## reaction Si3H8* → SiH3SiH2* + SiH3* on Ni-terminated δ-Ni2Si(100) (axes b < a < c) precovered with 2.9 CH2CHCH2 per nm², 1.05 nm² surface supercell
rev-vdW-DF2 results
remark: the layer rearranges into a higher form than its reference, and a lower one may exist
Si-Si distance in the transition state (breaking bond): 3.51 Å
magnitude of the transition state's imaginary frequency (rigid slab): 512 cm-1
net Bader charge on the adsorbate in the transition state: -0.08 e
zero-point correction to the forward barrier: -0.04 eV

## surface reaction SiH3SiHSiH2_ads → SiH3SiH_ads + SiH2_ads at the Co/Si-terminated (110) surface of CoSi2
rev-vdW-DF2 results
remark: the saddle has no imaginary mode on a rigid slab; the barrier may be too low, as DFT didn't follow the whole path
Si-Si distance in the transition state (breaking bond): 3.27 Å
net Bader charge on the adsorbate in the transition state: 0.27 e
zero-point correction to the forward barrier: 0.00 eV